Hf2Ti4SiGeO16 (space group #23) | MACE-MPA-0 (machine-learned potential) | transverse speed of sound in a polycrystal: 3.313 km/s | elastic Debye temperature: 486.6 K
Rh2CoNiTi3Al (space group #38) | PET-OMat-S (machine-learned potential) | transverse speed of sound in a polycrystal: 2.176 km/s | elastic Debye temperature: 304.4 K
ZnCd4S4Se (space group #8) | Stillinger-Weber (force field) | transverse speed of sound in a polycrystal: 2.786 km/s | elastic Debye temperature: 317.7 K
NbW3 (space group Cmmm) | DFT (PBEsol) | transverse speed of sound in a polycrystal: 2.797 km/s | elastic Debye temperature: 368.7 K
CoNi4Cu (space group #8) | EAM (force field) | transverse speed of sound in a polycrystal: 2.836 km/s | elastic Debye temperature: 422.0 K
Mn9AgIr2N3 (space group #164) | SevenNet-l3i5 (machine-learned potential) | transverse speed of sound in a polycrystal: 2.404 km/s | elastic Debye temperature: 352.6 K
Fe4Co3NiAl8 (space group #221) | EAM (force field) | transverse speed of sound in a polycrystal: 2.696 km/s | elastic Debye temperature: 381.8 K
SnSi2Ge3 (space group #44) | DFT (PBE) | transverse speed of sound in a polycrystal: 3.207 km/s | elastic Debye temperature: 362.9 K
Ta5NbCN2 (space group P1) | MACE-MPA-0 (machine-learned potential) | transverse speed of sound in a polycrystal: 2.795 km/s | elastic Debye temperature: 389.5 K
MgZnAl4O8 (space group #216) | DFT (PBEsol) | transverse speed of sound in a polycrystal: 4.996 km/s | elastic Debye temperature: 782.7 K
HgInGaTe4 (space group #82) | DFT (r2SCAN) | transverse speed of sound in a polycrystal: 1.580 km/s | elastic Debye temperature: 161.5 K
ZrCo6Si2Ge4 (space group #187) | PET-OMat-S (machine-learned potential) | transverse speed of sound in a polycrystal: 3.611 km/s | elastic Debye temperature: 510.1 K
Mg6SbAs3 (space group R-3m) | DFT (PBEsol) | transverse speed of sound in a polycrystal: 2.963 km/s | elastic Debye temperature: 336.8 K
Li4Zn4Sb3P (space group P-43m) | PET-MAD-S 1.6 (machine-learned potential) | transverse speed of sound in a polycrystal: 2.672 km/s | elastic Debye temperature: 325.6 K
TiTaGe2 (space group #38) | DFT (PBEsol) | transverse speed of sound in a polycrystal: 2.237 km/s | elastic Debye temperature: 296.8 K
In2Al3Ga5N10 (space group #6) | MACE-MPA-0+D3(BJ) (machine-learned potential) | transverse speed of sound in a polycrystal: 4.247 km/s | elastic Debye temperature: 658.9 K